Simulation summary

At the r²SCAN level, K2S2Zn in Ibam shows a lattice thermal conductivity along a at 300 K by the Boltzmann equation in r2SCAN of 1.60 W/(m K), a lattice thermal conductivity along b at 300 K by the Boltzmann equation in r2SCAN of 1.21 W/(m K), a lattice thermal conductivity along c at 300 K by the Boltzmann equation in r2SCAN of 2.33 W/(m K), a free path beyond which half of the heat is carried at 300 K by the Boltzmann equation in r2SCAN of 15.4 nm, a mean lattice thermal conductivity with one isotope of each element at 300 K by the Boltzmann equation in r2SCAN of 1.72 W/(m K) and a share of the heat-carrying phonons' scattering that is by four-phonon collisions at 300 K by the Boltzmann equation in r2SCAN of 10.8 %. According to r2SCAN+rVV10, Se5Th2 in Pbcn has a lattice thermal conductivity along a at 300 K by the Boltzmann equation in r2SCAN of 1.71 W/(m K), a lattice thermal conductivity along b at 300 K by the Boltzmann equation in r2SCAN of 1.35 W/(m K), a lattice thermal conductivity along c at 300 K by the Boltzmann equation in r2SCAN of 1.66 W/(m K), a free path beyond which half of the heat is carried at 300 K by the Boltzmann equation in r2SCAN of 20.8 nm, a mean lattice thermal conductivity with one isotope of each element at 300 K by the Boltzmann equation in r2SCAN of 1.60 W/(m K) and a share of the heat-carrying phonons' scattering that is by four-phonon collisions at 300 K by the Boltzmann equation in r2SCAN of 5.8 %. At the r²SCAN level, rocksalt NY shows a lattice thermal conductivity along a at 300 K by the Boltzmann equation in r2SCAN of 21.26 W/(m K), a lattice thermal conductivity along b at 300 K by the Boltzmann equation in r2SCAN of 21.26 W/(m K), a lattice thermal conductivity along c at 300 K by the Boltzmann equation in r2SCAN of 21.26 W/(m K), a free path beyond which half of the heat is carried at 300 K by the Boltzmann equation in r2SCAN of 36.4 nm, a mean lattice thermal conductivity with one isotope of each element at 300 K by the Boltzmann equation in r2SCAN of 21.26 W/(m K) and a share of the heat-carrying phonons' scattering that is by four-phonon collisions at 300 K by the Boltzmann equation in r2SCAN of 7.6 %. According to r2SCAN+rVV10, F4Li2Mg in Pbam has a lattice thermal conductivity along a at 300 K by the Boltzmann equation in r2SCAN of 2.16 W/(m K), a lattice thermal conductivity along b at 300 K by the Boltzmann equation in r2SCAN of 2.85 W/(m K), a lattice thermal conductivity along c at 300 K by the Boltzmann equation in r2SCAN of 4.03 W/(m K), a free path beyond which half of the heat is carried at 300 K by the Boltzmann equation in r2SCAN of 1.6 nm, a mean lattice thermal conductivity with one isotope of each element at 300 K by the Boltzmann equation in r2SCAN of 3.03 W/(m K) and a share of the heat-carrying phonons' scattering that is by four-phonon collisions at 300 K by the Boltzmann equation in r2SCAN of 29.1 %.